Crystal, Symmetry, Case, Method, Remark, Incompressibility [GPa], observed
Ge1 S1 Se1, "P3m1, no. 156", -, r2SCAN+D3(BJ), -, 39, -
diamond-cubic Ge, "Fd-3m, no. 227", -, SevenNet-0 (machine-learned potential), -, 43, "bulk modulus = 77.8 GPa (single crystal, 298 K, from single-crystal stiffnesses)"
Co6AgIr, P-3m1, 2 + 2 superlattice, PET-OMat-S (machine-learned potential), -, 168, -
B1 Si2 Ta3 Ti3, "P-62m, no. 189", 1/1 SL, PET-OMAD-S (machine-learned potential), -, 171, -
Al1 Ga1 Hf4 Pt2, "Pmmm, no. 47", 1/1 SL, MACE-MPA-0 (machine-learned potential), -, 140, -
La3 Lu1, "Imm2, no. 44", -, MACE-MPA-0 (machine-learned potential), -, 32, -
K4BrClI2, Cm, 1 + 1 superlattice, PET-OMAD-S+D3(BJ) (machine-learned potential), -, 17, -
Cd2 Hg2 S2 Se1 Te1, "Pm, no. 6", 1/1 SL, PET-MAD-S 1.6 (machine-learned potential), -, 48, -
TiWV2O8, P2, 1 + 1 superlattice, PET-OMat-S (machine-learned potential), -, 185, -
C4 Si2 V1 W1, "P3m1, no. 156", 1/1 SL, PET-MAD-S 1.6 (machine-learned potential), -, 228, -
Hf1 N4 W2 Zr1, "P-3m1, no. 164", 1/1 SL, SevenNet-0 (machine-learned potential), -, 385, -
ZrTiTa2W2, Pmma, 1 + 1 superlattice, EAM (force field), -, 185, -
Al2 As3 Ga1 In3 Sb3, "Pmm2, no. 25", 1/1 SL, MACE-MPA-0 (machine-learned potential), -, 50, -
Ge1 Si3 Ta2 Ti2, "Pm, no. 6", -, PET-MAD-S 1.6 (machine-learned potential), -, 147, -
Ba1 Li4 Na1 Si2, "P21/m, no. 11", 2/2 SL, PET-MAD-S 1.6 (machine-learned potential), doubtful: it relaxed to a cell whose proportions differ from the given one's by over 8%, 24, -
Cu6 Ga1 Sn1, "P-3m1, no. 164", 2/2 SL, SevenNet-0 (machine-learned potential), -, 117, -